substitutional Ni at the Ru site 4.2 Å below the Ru/Si-terminated (110) surface of CsCl-type RuSi by r²SCAN+rVV10 on rescaled rev-vdW-DF2 geometries (remark: the same calculation in rev-vdW-DF2 missed its lab check on pure metals) => energy of substituting an atom from ferromagnetic solid nickel for ruthenium, with the removed atom going to solid ruthenium 1.28 eV